Computed values

Q: What does LDA give for orthorhombic Ag2HfMoF12 in #65 (at 3 GPa) (remark: doubtful: the gap is so narrow that the bands may be crossed or inverted)?
A: The calculated electronic band gap is 0.03 eV.

Task: estimate the PBE result for monoclinic EuZnAlP2 in #11 (+1.5% [010] uniaxial strain).
Answer: calculated electronic band gap 0.00 eV

Task: estimate the MACE-MPA-0 (machine-learned potential) result for orthorhombic ordered In0.75Ga0.25As0.75Sb0.25 in #38.
Answer: V/N 29.9 Å^3/atom

Q: What does MACE-MPA-0 (machine-learned potential) give for CaMg in R-3m (C2/m order)?
A: The V/N is 32.7 Å^3/atom.

Q: What does PBEsol give for cubic CdSc2O4 in #227?
A: The total (electronic + ionic) dielectric constant is 16.5.

Task: estimate the PBE result for a 2D slab of ordered Sn0.5Ge0.5Se2 (in-plane εxx = εyy = +2.4%) (remark: without LO-TO splitting).
Answer: ω_max(Γ) 262 cm^-1

Task: estimate the PBE+U result for orthorhombic Zn4Co6O13 in #42.
Answer: magnetization M 0.00 μB per atom

Q: What does LDA give for NbSnS4 in P-6m2?
A: The V/N is 19.4 Å^3/atom.